Simulation summary

compound & symmetry & system & functional & remark & d(Nb–N) of the most stretched bond at shear strain γ = 11% [Å] & d(Nb–N) of the most stretched bond at shear strain γ = 11.4% [Å] & d(Nb–N) of the most stretched bond at shear strain γ = 11.8% [Å] & d(Nb–N) of the most stretched bond at shear strain γ = 12.2% [Å] & d(Nb–N) of the most stretched bond at shear strain γ = 14% [Å] \\
\hline
NbN (niobium mononitride) & Fm-3m & in shear on (001) along [100], other stresses relaxed & r2SCAN & in r2SCAN the structure is unstable, or nearly so, even before it's strained & 2.221 & 2.222 & 2.223 & 2.224 & 2.229 \\